Simulation summary

[r2SCAN] Sn3Si5GeC3 (No. 8), +3% biaxial strain in the (001) plane: strain energy = 24.09 meV/atom, mean biaxial stress (tension positive) = 6.653 GPa
[SCAN+rVV10] CuAu-I ordered In0.5Ga0.5As (No. 115), +1% uniaxial strain along [001]: strain energy = 1.167 meV/atom, uniaxial stress (tension positive) = 0.656 GPa
[r2SCAN] Mg3Zn2S3Se2 (R3m), -2.25% uniaxial strain along [1-100], other dimensions held: strain energy = 3.727 meV/atom, uniaxial stress (tension positive) = -2.354 GPa
[GFN1-xTB (tight binding)] ordered Ge0.125Si0.875 (No. 25), +2% uniaxial strain along [001]: strain energy = 2.425 meV/atom, uniaxial stress (tension positive) = 1.772 GPa
[mBEEF] sinoite (Si2N2O), +4.5% biaxial strain in the (001) plane, other dimensions held: strain energy = 62.95 meV/atom, mean biaxial stress (tension positive) = 18.73 GPa
[r2SCAN] InGaZnO4 (R3m), -4.5% uniaxial strain along [11-20], other dimensions held: strain energy = 21.09 meV/atom, uniaxial stress (tension positive) = -13.34 GPa
[r2SCAN] B2AsSb (No. 160), +1.6% biaxial strain in the (0001) plane: strain energy = 7.382 meV/atom, mean biaxial stress (tension positive) = 4.536 GPa
[r²SCAN+D3(BJ)] 4H-SnS2, +0.75% shear strain between [1-100] and [11-20]: strain energy = 0.203 meV/atom, shear stress σ_s = 0.372 GPa
[PET-OMat-S (machine-learned potential)] chalcopyrite-type ZnSiP2, -3% uniaxial strain along [110], other dimensions held: strain energy = 9.677 meV/atom, uniaxial stress (tension positive) = -5.450 GPa
[PBEsol+D3(BJ)] Al2BP3 (I-4m2), +6.75% shear strain between [001] and [110]: strain energy = 16.00 meV/atom, shear stress σ_s = 4.520 GPa
[r2SCAN] Cd3MgSeTe3 (No. 156), +1.5% uniaxial strain along [11-20], other dimensions held: strain energy = 1.412 meV/atom, uniaxial stress (tension positive) = 0.892 GPa
[optPBE-vdW] ordered MgS0.25Se0.75 (No. 221), +1.6% uniaxial strain along [110], other dimensions held: strain energy = 1.892 meV/atom, uniaxial stress (tension positive) = 1.897 GPa